Computed values

Formula	Case	Functional	Frequency below which heat is carried (50%) [cm-1]	Frequency below which heat is carried (90%) [cm-1]
rhombohedral AlNdO3	calculated at 600 K	r²SCAN	209	546